Simulation summary

PBE0-D3(BJ)//ωB97X-D3(BJ) gives the gas-phase dissociation Co(CO)(NO)(NMe3) → Co(CO)(NMe3) + NO (remark: not checked against measurements) a D_0 of 1.87 eV.
r2SCAN-D4//ωB97X-D3(BJ) gives the gas-phase dissociation Zr(NHMe)(NMe2)3 → Zr(NMe2)3 + NHMe (remark: not checked against measurements) a D_0 of 3.72 eV.
r2SCAN-D4//ωB97X-D3(BJ) predicts that the gas-phase dissociation V(O)Et3 → V(O)Et2 + C2H5 (remark: not checked against measurements) has a D_0 of 2.08 eV.
CCSD(T)//ωB97X-D3(BJ) predicts that the vapor-phase elimination of atomic F from Mo(SiH₃)F₅ to give Mo(SiH₃)F₄ (remark: not checked against measurements; some of this molecule's thresholds have a large triples correction) has a D_0 of 3.51 eV.